First-principles data

crystal	system	theory	remark	result
surface reaction H2O(ads) + Cl(ads) → HCl(ads) + OH(ads) on Mo(110) bearing 5.3 preadsorbed Cl per nm²	slab cell with a surface area of 1.12 nm²	optB88-vdW//rev-vdW-DF2	the same calculation in rev-vdW-DF2 missed its lab check on clean surfaces' barriers; the layer rearranges into a higher form than its reference, and a lower one may exist; the saddle has no imaginary mode on a rigid slab	activation barrier with respect to the separately adsorbed reactants 1.01 eV
the reaction Ir(CH2CHCH2)3* → Ir(CH2CHCH2)2(CH2CHCH)* + H* on Ir(111) precovered with 5.6 CO per nm²	1.61 nm² cell	rev-vdW-DF2	this method missed its lab check on clean surfaces' barriers; the barrier may be too high, as the path starts above the reactants' lowest state; any barrier to entering the layer is left out	ETS relative to the gas-phase reactant -0.47 eV